DFT results

α-gallium(III) nitride, defect pair of an iron-for-gallium substitution and a sulfur-for-nitrogen substitution, charge 0, spin 2, about Cs symmetry, nucleus: Ga with 4 N at 1.95 to 1.96 Å, 4.76 Å from the atom with the most spin
functional: r²SCAN on HSE06 geometries
CQ(⁶⁹Ga): 2.25 MHz
spin density integrated over the atom's Voronoi cell: 0.007 electrons

beta-Ga2O3 [C2/m], Be on Ga's site next to F on O's site, charge +1, spin 1/2, on the Ga site with 4 O at a mean 1.84 Å and the O site with 3 Ga at a mean 1.91 Å, about C1 symmetry, nucleus: Ga with 4 O at 1.83 to 1.87 Å, 3.25 Å from the atom with the most spin
functional: HSE
CQ(⁶⁹Ga): 20.4 MHz
asymmetry parameter of the electric-field-gradient (EFG) tensor: 0.66
spin density integrated over the atom's Voronoi cell: -0.003 electrons
s-orbital spin population in the atom's PAW sphere: -0.001 electrons
p contribution to the site's PAW-sphere spin magnetisation: -0.003 electrons
d-projected spin magnetization within the atom's PAW sphere: 0.001 electrons